Cd4Zn2TeS5 [C2]
functional: DFT (PBEsol)
Voigt–Reuss–Hill shear modulus: 20.87 GPa
E_Hill: 56.23 GPa
maximum zone-centre vibrational frequency of the computational cell: 301.7 cm^-1
ΔH_mix relative to Cd2ZnTe3 (C2) and Cd2ZnS3 (C2): 20.21 meV per atom
isotropic Poisson ratio (VRH): 0.347
speed of sound (longitudinal, polycrystalline): 4.227 km/s

cubic EuBa3O4 [Pm-3m]
functional: MACE-MPA-0 (machine-learned potential)
formation enthalpy: -2.61 eV/atom

hexagonal InC [P63/mmc]
functional: WC
formation enthalpy: 1.38 eV/atom

In2NP [P3m1]
functional: DFT (PBEsol)
remark: doubtful: it includes the strain energy of another functional's geometry
formation enthalpy: 0.07 eV/atom

tetragonal SnSi4C3Ge2 [I-4m2]
functional: PET-OMat-S (machine-learned potential)
remark: without LO-TO splitting
highest-frequency Γ mode without LO–TO splitting: 618 cm^-1

trigonal ordered In0.25Ga0.75Se0.75S0.25 [P3m1], In-site Pb, +2% biaxial strain in the (0001) plane (indexed on the ordered cell), 1 in 4
functional: PET-OMat-S+D3(BJ) (machine-learned potential)
substitution energy E_sub: 1.09 eV

monoclinic ordered In0.4Ga0.4Al0.2P0.8As0.2 [Cm]
functional: DFT-LDA
cell volume per atom: 22.1 Å^3/atom

monoclinic ordered AlP0.2As0.6Sb0.2 [Cm], (010) surface plane, 4.1 Å slab
functional: DFT (PBEsol)
calculated band gap: 1.80 eV

orthorhombic indium(I) iodide [Cmcm], (001) surface plane, 14.1 Å slab
functional: SCAN
calculated E_g^dir: 1.855 eV

monoclinic La4N3H2F [P2/m]
functional: DFT (PBEsol)
remark: doubtful: the cell and its end members may not have kept one structure
ΔH_mix relative to La4N3F3 (P2/m) and La4N3H3 (P2/m): 0.629 meV per atom

ZrCl3 [P63/mcm], neutral Zr vacancy, 24-atom cell, Cl-rich
functional: PBE+D3(BJ)
energy of formation: -6.31 eV

rhombohedral GaLaO3 [R-3c]
functional: LAK
remark: doubtful
hole effective mass m_h* harmonically averaged over directions: 1.330 m₀

trigonal ordered Ge0.25Si0.75 [P3m1], Si-site P (site 6 of 9), x_P = 11.1%
functional: DFT (PBEsol)
lattice parameter along the a axis: 3.886 Å
lattice constant c: 18.71 Å
average distance from the impurity site to the 4 nearest atoms: 2.312 Å
ΔV_atom/V_atom: -1.134 %

hexagonal tungsten mononitride [P-6m2]
functional: DFT (PBE)
formation enthalpy: -0.07 eV/atom
expt.: formation enthalpy = -24.5 kJ/mol (δ, WC-type, 298 K)

rock salt tantalum carbide, (110) surface plane, 11.1 Å slab
functional: DFT (PBE)
density of states within about 0.2 eV of the Fermi energy: 0.378 states/eV per atom

tetragonal ordered InP0.5As0.5 [P-4m2], neutral In self-interstitial, relative to the pure elements, supercell of 32 atoms
functional: DFT (PBE)
energy of formation: 2.74 eV

KNaTe [Pnma], (001) surface, 4.7 Å film
functional: DFT (PBE)
VBM depth below vacuum: 3.18 eV

rhombohedral GaIn2BiO6 [R3], neutral In monovacancy (site 1 of 2), relative to the pure elements, supercell of 30 atoms
functional: DFT-LDA
remark: doubtful: it includes the strain energy of another functional's geometry
energy of formation: 6.16 eV

TaWGeSi3 [Amm2], (010) surface, 9.2 Å film
functional: DFT (PBEsol)
E_vac − E_F: 4.37 eV

L10 FeNi [P4/mmm], (110) surface plane, 3.5 Å slab
functional: r2SCAN meta-GGA
density of states within about 0.2 eV of the Fermi energy: 1.032 states/eV per atom
spin polarisation of the electronic states near the Fermi level: -67.65 %
largest on-site spin moment: 3.228 Bohr magnetons

Hg5S4Se [I-4m2]
functional: WC
remark: doubtful: it includes the strain energy of another functional's geometry
formation enthalpy: -0.27 eV/atom

trigonal ordered Mg0.25Cd0.5Zn0.25S [P3m1], neutral Mg monovacancy, 32-atom host supercell
functional: AM05
remark: doubtful: the moment doesn't fit the electron count, so bands are partly filled on this k-mesh
total spin moment per cell: 1.559 Bohr magnetons
largest on-site spin moment: 0.351 Bohr magnetons

NbMoPd2Si2 [Pmn21], (100) surface, 3.7 Å film
functional: DFT (PBE)
density of states within about 0.2 eV of the Fermi energy: 0.711 states/eV per atom

In2Te3 [R-3m]
functional: DFT-LDA
density of states within about 0.2 eV of the Fermi energy: 0.289 states/eV per atom

rhombohedral Sn2AlCuO6 [R3], Al-site Ga, 1 out of 4
functional: DFT (PBE)
lattice parameter along the a axis: 5.345 Å
lattice constant c: 13.91 Å
average distance from the impurity site to the 6 nearest atoms: 2.044 Å
ΔV_atom/V_atom: 1.168 %

triclinic ordered PdAs0.5P1.5 [P1]
functional: DFT (PBEsol)
calculated band gap: 0.37 eV

orthorhombic AlIn2As2Sb [Imm2], (100) surface plane, 8.7 Å slab
functional: HSE06+D3(BJ)
E_vac − E_CBM: 3.64 eV

matlockite-type SrFCl [P4/nmm]
functional: DFT-LDA
average electron effective mass: 0.58 m₀

chalcopyrite magnesium silicon arsenide, neutral interstitial Li, relative to the pure elements, supercell of 32 atoms
functional: optB88-vdW
remark: doubtful: it includes the strain energy of another functional's geometry
energy of formation: 0.57 eV

VTiTaC3 [I4mm], (110) surface, 8.6 Å film
functional: DFT (PBE)
density of states within about 0.2 eV of the Fermi energy: 0.353 states/eV per atom

rock salt ytterbium monosulfide
functional: r2SCAN meta-GGA
lattice parameter along the a axis: 5.558 Å
mass density: 7.937 g/cm3
average distance from each atom to its closest neighbor: 2.779 Å
mean nearest-neighbour (NN) distance of sulfur for a coordination number of 6: 2.779 Å
expt.: a = 5.696 Å (cubic), density = 7.38 g/cm³

β-cobalt, (111) surface plane, 14.0 Å slab
functional: PET-OMat-S (machine-learned potential)
γ_surf: 2.06 J/m2
expt.: Co (Fm-3m): mean surface energy = 1.95 J/m² (solid at melting point)